Crystal, Space group, Case, Functional, Remark, Formation energy E_f [eV]
Ba2ZnGa4Si3, P-4m2, "neutral Si vacancy (4-fold site), 30-atom cell, from the pure elements", PET-OMAD-S (machine-learned potential), -, 0.1
ZnPd7As2Te2, "I4/mmm, #139", "neutral vacant Pd site (Va_Pd) (6-fold site), 24-atom simulation cell, with respect to the elemental phases", vdW-DF-C09, doubtful: it includes the strain energy of another functional's geometry, 1.5
AuPd8Sr3, "C2/m, #12", "neutral Pd-on-Sr antisite (Pd_Sr) (16-fold site), 36-atom simulation cell, with respect to the elemental phases", r2SCAN, -, 2.6
AlZnY2, "P4/mmm, #123", "neutral Y-on-Al antisite (Y_Al), 32-atom simulation cell, with respect to the elemental phases", HSE06, doubtful: it includes the strain energy of another functional's geometry, 2.2